Formula  Space group  Case  Theory  Remark  Result  measured
Al1 Fe3  Fm-3m, #225  Au_Fe center (next to 8 Fe), 1 in every 24 substituted  BEEF-vdW  doubtful: it includes the strain energy of another functional's geometry  substitution energy E_sub 1.27 eV  -
Ag1 As2 In3 Te2  P-4m2, #115  Ga_In center (next to 2 As and 2 Te), 1 in every 12 substituted  HSE  -  calculated largest gap near EF 0.533 eV; calculated energy gap between occupied and unoccupied states 0.533 eV  -
Ga2 Sc3 Zn7  C2/m, #12  -  r²SCAN  -  volume 16.4 Å³/atom  -
Nb1 Se1 Si1  P4/nmm, #129  -  r2SCAN+D3(BJ)  -  D(E) averaged from about 0.2 eV below to about 0.2 eV above EF 0.386 states/eV per atom  -
Ta8 Zn1  I4/mmm, #139  (110) face, 13.6 Å thin film  r²SCAN  -  D(E) averaged from about 0.2 eV below to about 0.2 eV above EF 0.935 states/eV per atom  -
Pd3 Rh1 Te6  R3, #146  Se_Te center (site 2 of 2), 1 in every 18 substituted  GGA-PBEsol  -  substitution energy E_sub 0.10 eV  -
Ge1 Mo1 O2  R-3m, #166  -  PET-MAD-S 1.6 (machine-learned potential)  -  stiffness matrix element C44 68.66 GPa; Poisson's ratio (Voigt–Reuss–Hill average) 0.296; polycrystalline longitudinal sound velocity 5.436 km s⁻¹; polycrystalline transverse sound velocity 2.924 km s⁻¹; Debye temperature from elastic wave velocities 427.9 K  -
As1 Pd3  P1, #1  V_As⁰ center, 32-atom supercell  r²SCAN  -  D(E) averaged from about 0.4 eV below to about 0.4 eV above EF 0.495 states/eV per atom  -
Ca1 Pt2 Si1 Zn1  P4/nmm, #129  Pt_Si⁰ center, 30-atom supercell  HSE  -  D(E) averaged from about 0.4 eV below to about 0.4 eV above EF 0.345 states/eV per atom  -
IrSb2  P21/c  (001) surface, 6.1 Å film  GGA-PBEsol  -  surface energy γ 0.95 J/m2  -
Al1 In1 N2  Pna21, #33  (010) face, 10.0 Å thin film  HSE  -  calculated min. direct gap 2.456 eV  Al0.5In0.5N (alloy, wurtzite, P63mc): optical gap 2.56 eV (film, sputtered on sapphire, degenerate n-type 10^20-10^21 cm-3, Burstein-Moss shifted)
As1 Ga2 N1  R3m, #160  S_N center, 1 in every 7 substituted  GGA-PBEsol  -  D(E) averaged from about 0.4 eV below to about 0.4 eV above EF 0.139 states/eV per atom  -